{"compound": "ordered In0.25Al0.75P0.75Sb0.25", "space_group": "#25", "system": "ε_biax = +1.5% in the (001) plane", "method": "LDA", "lowest ω_opt(Γ) (< 0 if imaginary) [1/cm]": 63.26}
{"compound": "H4NF", "space_group": "#215", "system": "sheared by +4.5% between the [110] and [001] axes", "method": "SevenNet-0 (machine-learned potential)", "lowest ω_opt(Γ) (< 0 if imaginary) [1/cm]": 186.5}
{"compound": "CrTiSiC3", "space_group": "#156", "method": "PBEsol", "lowest ω_opt(Γ) (< 0 if imaginary) [1/cm]": 81.84}
{"compound": "IrPS", "space_group": "P213", "system": "+1.2% uniaxial strain along [001]", "method": "r²SCAN", "lowest ω_opt(Γ) (< 0 if imaginary) [1/cm]": 137.4}
{"compound": "LaCuO2", "space_group": "#194", "method": "PBEsol", "lowest ω_opt(Γ) (< 0 if imaginary) [1/cm]": 29.54, "ε∞ (isotropic average)": 4.917, "directionally averaged long-wavelength refractive index": 2.217, "extraordinary minus ordinary refractive index": -0.113}
{"compound": "Ag4Zn2Al", "space_group": "Cmmm", "method": "PET-OMat-S (machine-learned potential)", "lowest ω_opt(Γ) (< 0 if imaginary) [1/cm]": 54.83}
{"compound": "Sr2TaNO3", "space_group": "#63", "system": "under biaxial strain of -3.6% in the (010) plane, other dimensions fixed", "method": "r²SCAN", "lowest ω_opt(Γ) (< 0 if imaginary) [1/cm]": -44.12}
{"compound": "Sr2RuGa", "space_group": "#160", "system": "under biaxial strain of +1.5% in the (0001) plane, other dimensions fixed", "method": "r²SCAN", "lowest ω_opt(Γ) (< 0 if imaginary) [1/cm]": 70.88}
{"compound": "vacancy-ordered double perovskite cesium hexachlorostannate", "space_group": "#225", "method": "r²SCAN", "lowest ω_opt(Γ) (< 0 if imaginary) [1/cm]": 50.58, "direction-averaged lattice contribution to the thermal conductivity at 300 K [W m⁻¹ K⁻¹]": 0.542, "average lattice thermal conductivity of the isotopically pure crystal at 300 K [W m⁻¹ K⁻¹]": 0.544}
{"compound": "CaYLiS3", "space_group": "#12", "method": "HSE06", "lowest ω_opt(Γ) (< 0 if imaginary) [1/cm]": 88.21}
{"compound": "zinc indium selenide", "space_group": "#111", "system": "ε_biax = +2% in the (001) plane", "method": "LDA", "lowest ω_opt(Γ) (< 0 if imaginary) [1/cm]": 52.62}
{"compound": "InGa3As2Sb2", "space_group": "Amm2", "method": "r²SCAN", "lowest ω_opt(Γ) (< 0 if imaginary) [1/cm]": 44.31}